[band alignment (HSE06, as a correction to r2SCAN+rVV10)] (0001) Sr5Nb4O15 surface in #165: HSE06 driving force for photocatalytic H₂ evolution at pH 7 = 2.03 eV, E(O₂/H₂O) − E_V (HSE06, pH 7) = 1.13 eV, lower of the HER and OER driving forces at pH 7 for the most stable facet (HSE06) = 1.13 eV
[band alignment (HSE06, as a correction to r2SCAN+rVV10)] (100) HgCd2SeS2 surface in #36: HSE06 driving force for photocatalytic H₂ evolution at pH 7 = -0.93 eV, E(O₂/H₂O) − E_V (HSE06, pH 7) = 1.09 eV, lower of the HER and OER driving forces at pH 7 for the most stable facet (HSE06) = -0.93 eV
[band alignment (HSE06, as a correction to r2SCAN+rVV10)] (10-11) BaMg2P2 surface in #164: HSE06 driving force for photocatalytic H₂ evolution at pH 7 = 1.89 eV, E(O₂/H₂O) − E_V (HSE06, pH 7) = -1.33 eV, lower of the HER and OER driving forces at pH 7 for the most stable facet (HSE06) = -1.33 eV
[band alignment (HSE06, as a correction to r2SCAN+rVV10)] (100) SrBi2O4 surface in #12: HSE06 driving force for photocatalytic H₂ evolution at pH 7 = 2.53 eV, E(O₂/H₂O) − E_V (HSE06, pH 7) = -0.04 eV, lower of the HER and OER driving forces at pH 7 for the most stable facet (HSE06) = -0.04 eV
[band alignment (HSE06, as a correction to r2SCAN+rVV10)] CdAs2 in I4122, (411) surface, against: water (remark: from the mean of two unlike faces): HSE06 driving force for photocatalytic H₂ evolution at pH 7 = -0.30 eV, E(O₂/H₂O) − E_V (HSE06, pH 7) = 0.01 eV, limiting margin by which the HSE06 band edges straddle the water redox potentials at pH 7 = -0.30 eV
[band alignment (HSE06, as a correction to r2SCAN+rVV10)] (010) Li2BeSiO4 surface in #7, atoms: as cut, against: water: HSE06 driving force for photocatalytic H₂ evolution at pH 7 = 4.64 eV, E(O₂/H₂O) − E_V (HSE06, pH 7) = 2.21 eV, limiting margin by which the HSE06 band edges straddle the water redox potentials at pH 7 = 2.21 eV
[band alignment (HSE06, as a correction to r2SCAN+rVV10)] (1110) CdBe4Te5 surface in #119: HSE06 driving force for photocatalytic H₂ evolution at pH 7 = 1.03 eV, E(O₂/H₂O) − E_V (HSE06, pH 7) = 0.06 eV, lower of the HER and OER driving forces at pH 7 for the most stable facet (HSE06) = 0.06 eV
[band alignment (HSE06, as a correction to r2SCAN+rVV10)] (010) Cu2MgGeTe3S surface in #8, against: water: HSE06 driving force for photocatalytic H₂ evolution at pH 7 = -0.38 eV, E(O₂/H₂O) − E_V (HSE06, pH 7) = 0.35 eV, limiting margin by which the HSE06 band edges straddle the water redox potentials at pH 7 = -0.38 eV